Simulation summary

a calculation of effective masses (r2SCAN on HSE06's structure, without spin-orbit coupling) predicts that K2NiF4-type Sr2SnO4 (I4/mmm, tetragonal) has a smallest principal effective mass of holes of 0.95 m_e, an effective hole mass mh* along the direction of largest mass of 2.52 m_e, a separation ΔE between the top valence band and the next lower band at the hole band edge of 0.42 eV, a minimum same-k energy spacing from the lowest conduction band to the next near the conduction band minimum in r²SCAN of 1.71 eV and a smallest energy separation to the next band among states near the valence band maximum of 0.26 eV.
a calculation of effective masses (r2SCAN on HSE06's structure, without spin-orbit coupling) predicts that YGeSbO6 (R3, rhombohedral) has a smallest principal effective mass of holes of 3.87 m_e, a separation ΔE between the top valence band and the next lower band at the hole band edge of 0.43 eV, a minimum CB to CB+1 separation ΔE_min around the CBM of 2.28 eV and a smallest energy separation to the next band among states near the valence band maximum of 0.14 eV.
a calculation of effective masses (r2SCAN on HSE06's structure, without spin-orbit coupling) gives GaSbO4 (P2/c, monoclinic) a smallest principal effective mass of holes of 1.76 m_e, an effective hole mass mh* along the direction of largest mass of 12.16 m_e, a separation ΔE between the top valence band and the next lower band at the hole band edge of 0.39 eV, a minimum CB to CB+1 separation ΔE_min around the CBM of 3.73 eV and a smallest energy separation to the next band among states near the valence band maximum of 0.10 eV.
a calculation of effective masses (r2SCAN on HSE06's structure, without spin-orbit coupling) predicts that CsSbO2 (C2/c, monoclinic) has a smallest principal effective mass of holes of 1.20 m_e, an effective hole mass mh* along the direction of largest mass of 18.02 m_e, a separation ΔE between the top valence band and the next lower band at the hole band edge of 1.43 eV, a minimum CB to CB+1 separation ΔE_min around the CBM of 0.78 eV, a smallest energy separation to the next band among states near the valence band maximum of 1.05 eV and an abs(Ec↑ − Ec↓) of 0.00 eV.